Al₃Y [P6₃/mmc], exchange of a host Al atom with a neighboring Al vacancy, d = 2.74 Å, Δ(x, y, z) = (-0.43, -0.43, 0) in fractional coordinates; GGA-PBEsol (remark: not checked against measurements); activation barrier for the jump: 0.52 eV
Ag [Fm3̄m], hop of a single Cu impurity into an adjacent Ag vacancy, d = 2.9 Å, Δ(x, y, z) = (0, 0.5, 0.5) in fractional coordinates; RPBE (remark: not checked against measurements); activation barrier for the jump: 0.50 eV
Ru [P63/mmc], jump of one solute Zr atom into a neighboring Ru vacancy, 2.64 Å jump with fractional vector 0.33, 0.67, 0.5; RPBE (remark: not checked against measurements); activation barrier for the jump: 0.40 eV
Ta [Im3̄m], hop of a single In impurity into an adjacent Ta vacancy, d = 2.86 Å, Δ(x, y, z) = (0.5, 0.5, 0.5) in fractional coordinates; GGA-PBEsol (remark: not checked against measurements); activation barrier for the jump: 0.72 eV